tetragonal ordered Hg0.2Zn0.8Te (I-4) / r2SCAN (remark: doubtful) / mean electronic dielectric constant ε_∞ 8.685 / static refractive index n(0) averaged over directions 2.947